[RPBE//r2SCAN+rVV10] initially bare Au(100), after adsorbing 17.8 Cl per nm², reaction HCl(g) → Cl(surface) + 1/2 H2(g), 1.34 nm² cell (remark: r2SCAN+rVV10 missed its lab check; a lower structure may exist; a rebuilt layer, which a real surface needn't reach): average ΔE of reaction over the coverage range from zero to the present coverage = 0.52 eV
[ωB97X-D3(BJ)] reaction of GaF3 with CH3CH2OH to form Ga(CH3CH2O)F2 and HF in the gas phase: change in entropy from reactants to products at 298 K and 1 bar = -10.3 J/(mol K), zero-point energy correction to the reaction enthalpy = -5.8 kJ/mol
[rev-vdW-DF2] a-SiO2 terminated by OH at an areal density of 4.1 nm⁻², band of the O-H stretch of hydrogen-bonded OH bonded to Si (the highest in wavenumber of 3 such; one mode per cell) at the reacting site before the step O-H* + (O)2Hf(NEtMe)2* → (O)3Hf(NEtMe)* + HNEtMe (earlier: Hf(NEtMe)4 binds at O-H and loses NEtMe as HNEtMe, then the grafted group loses NEtMe as HNEtMe to another O-H), slab model with a cell area of 1.5 nm² (remark: one small patch, and a learned potential made the glass): average interatomic distance in the bonds that stretch = 0.982 Å
[rev-vdW-DF2 with spin-orbit coupling] a bilayer of HfSSe (Se-Hf-S from the bottom) on HfSe2 in AbC AcB stacking, sites lettered from the bottom, anions in capitals, strained to a common lattice (remark: not checked against measurements; rough, as the gap is nearly or fully closed): vacuum-aligned VBM at Γ (upper-side vacuum) = -5.294 eV, share of the VBM partial charge density in layer 1 from the bottom = 99 %, share of the VBM partial charge density in layer 2 from the bottom = 1 %, conduction band minimum at M relative to the top vacuum level = -5.161 eV, layer-projected weight of the conduction band minimum (CBM) on layer 1 from the bottom = 1 %, layer-projected weight of the conduction band minimum (CBM) on layer 2 from the bottom = 99 %
[optB86b-vdW on r2SCAN geometries] Ti5Si3 [P63/mcm], Zr migration by the vacancy mechanism, on Ti's site, paired with a vacancy of Ti (remark: the same calculation in r2SCAN missed its lab check; a structure wasn't relaxed in its final electronic state): activation energy of diffusion at a fixed vacancy concentration = 2.78 eV
[LDA] anatase-type TiO2 containing 1 oxygen vacancy and 2 Ti-site Al for every 8 formula units, lowest arrangement found, (001) film at +2% biaxial strain, space group P-1, the ideal anatase cell's axes a ≤ b (remark: the same calculation in r2SCAN+rVV10 missed its lab check; the anatase cell may be better seen as another phase, as it has trigonal-prismatic sites; r2SCAN+rVV10 missed a lab check of how strain shifts anatase's soft mode): proportion of the ionic dielectric response along a arising from the soft phonon = 0.11
[rev-vdW-DF2//r2SCAN+rVV10] Ir(111), with a quarter layer of O in fcc hollows (2×2), after adsorbing 11.8 F per nm², reaction 1/2 F2(g) → F(surface), 1.02 nm² cell (remark: r2SCAN+rVV10 missed its lab check; a rebuilt layer, which a real surface needn't reach; r2SCAN+rVV10's magnetism here may be an artefact): average ΔE of reaction over the coverage range from zero to the present coverage = -2.13 eV, mean energy of reaction for raising the coverage from 7.9 per nm² to this value = -1.91 eV
[r2SCAN] HZO [Pc], O_i–Si_Hf center, polar orthorhombic phase, Hf and Zr in alternate (001) planes, charge +2, at a 4-fold site of O, C1 symmetry, local vibrational mode: the 3rd highest of 5, mainly a stretch of O-O (remark: its lab check passed, but had no case like this): harmonic frequency ω = 904 cm^-1, ω_harm (¹⁸O substituted for ¹⁶O at both defect O atoms) = 879 cm^-1, ω_harm (¹⁶O → ¹⁸O at an O 1.47 Å from the defect O) = 880 cm^-1
[RPBE//rev-vdW-DF2] WOCl4* → WOCl3* + Cl* on W-precovered, Si-terminated tetragonal WSi2(112) (18.5 W/nm²), periodic surface cell of 1.24 square nanometres (remark: an adsorbed state may be short-lived; it may split as it lands; the layer is metastable; further bonds break past the saddle; the top lies below the separated reactants or products): energy barrier for the surface reaction from the adsorbed initial state = -0.06 eV
[r2SCAN+rVV10] Na2Si2O5 in non-crystalline form, reaction Na-O + NH3 → Na-NH2 + H-O of one molecule with one Na-O bond, selected Na–O bond, r = 2.2 Å, low TS and product energy, Na (attacked) bound to 3 O, O (leaving) bound to 1 Si and 2 Na at 87° and 145° to the bond (remark: a learned potential made the glass; other bonds change too; includes a lasting rearrangement of the glass): ΔZPE of the pre-reaction complex (vs. free molecule + bare glass) = 0.09 eV, ZPE correction to the barrier measured from the separated reactants (free gas and empty glass) = 0.01 eV, ZPE(products) − ZPE(free reactant molecule) − ZPE(empty glass) = 0.05 eV
[PBE0-D3(BJ)//ωB97X-D3(BJ)] an intermediate of the gas-phase oxidative addition Cu(hfac) + SiH2Cl2 → Cu(SiH2Cl)(hfac)Cl, singlet, with both the old and the new bonds; hfac: hexafluoroacetylacetonate (remark: not checked against measurements): enthalpy relative to the separated reactants at 298 K = -71.6 kJ/mol
[G0W0@ωB97X-D3(BJ)//ωB97X-D3(BJ)] gaseous RuF5, name: ruthenium pentafluoride (remark: not checked against measurements): ionisation energy of occupied level 13, counted from the highest, degenerate levels grouped = 19.4 eV, ionisation energy of occupied level 14, counted from the highest, degenerate levels grouped = 36.7 eV, ionisation energy of occupied level 15, counted from the highest, degenerate levels grouped = 37.6 eV
[r2SCAN] TaC [Fm-3m], in tension along [111], other stresses relaxed (remark: not checked against measurements; approximate; only a few wavevectors were tested): true stress at the onset of the first instability (soft phonon mode) = 51.4 GPa, critical engineering tensile strain εc for the first lattice instability = 12.2 %
[PBEsol (partly with r2SCAN force constants) + T-matrix and Boltzmann transport] zinc-blende GaP [F-43m], Ru on Ga's site, charge +1, no free-carrier scattering, 1e20 defects/cm³ (remark: the same calculation in r2SCAN missed its lab check on dopants that give free carriers; from a small supercell, whose images affect the defect strongly): mean phonon-defect scattering rate τ⁻¹ at 0.5 THz from the mass perturbation VM alone = 0.0023 ns⁻¹, mean phonon-defect scattering rate τ⁻¹ at 1 THz from the mass perturbation VM alone = 0.046 ns⁻¹, mean phonon-defect scattering rate τ⁻¹ at 1.5 THz from the mass perturbation VM alone = 0.36 ns⁻¹, mean phonon-defect scattering rate τ⁻¹ at 2 THz from the mass perturbation VM alone = 2.9 ns⁻¹, mean phonon-defect scattering rate τ⁻¹ at 3 THz from the mass perturbation VM alone = 14 ns⁻¹
[r2SCAN molecular dynamics] molybdenum disulphide, lattice Mo atom given an initial recoil energy, 2H, PKA with 6 S neighbours, 150 atoms, T = 0 K, r2SCAN+rVV10 lattice, direction [-0.32 1 -0.68 -0.47], 16° from the closest bond vector, passing 0.7 Å from the S atom 2.3 Å ahead, one run with E_PKA = 22.6 eV: ΔE_pot at 69.69 fs (relative to the pristine crystal) = 16.12 eV, ΔE_pot at 100.7 fs (relative to the pristine crystal) = 16.55 eV, ΔE_pot at 154.67 fs (relative to the pristine crystal) = 17.27 eV, ΔE_pot at 228.66 fs (relative to the pristine crystal) = 18.00 eV, ΔE_pot at 339.07 fs (relative to the pristine crystal) = 16.41 eV, ΔE_pot at 513.51 fs (relative to the pristine crystal) = 14.78 eV
[r2SCAN-D4//ωB97X-D3(BJ)] reactant complex of the gas-phase reaction MoCp2 + B(OH)(OSiH3)2 → MoH(OB(OSiH3)2)Cp2, triplet; second reactant: a molecular model of boron's hydroxyl; surface modeled: silica (remark: not checked against measurements): enthalpy relative to the separated reactants at 298 K = -30.6 kJ/mol